Simulation summary

| Formula | Space group | Method | Remark | Mixing enthalpy with respect to P3m1 InAl₂N₂P and P3m1 GaAl₂N₂P [meV per atom] |
|---|---|---|---|---|
| Al₄GaInN₄P₂ | Cm | MS1 | doubtful: it includes the strain energy of another functional's geometry | -1.323 |